DFT results

HOF in P2₁2₁2₁, no. 19 / HSE06 / theoretical band-gap energy: 5.77 eV